First-principles data

ordered AlAs₀.₆Sb₀.₄ (space group Cm); PET-OMat-S+D3(BJ) (machine-learned potential); Voigt–Reuss–Hill shear modulus: 34.44 GPa; E_VRH: 87.81 GPa; polycrystalline Poisson's ratio ν (Hill average): 0.275; hardness (Vickers, empirical estimate): 5.200 GPa; polycrystalline longitudinal sound velocity: 5.278 km/s; transverse elastic wave velocity in the polycrystal: 2.941 km/s